grain boundary diffusion of Ti in bcc W along the Σ5(310)[001] symmetric tilt boundary / GGA-PBEsol (remark: the same calculation in r2SCAN missed its lab check) / E_segr vs the solute in its ground-state site in bulk W (<0 = bound) 0.09 eV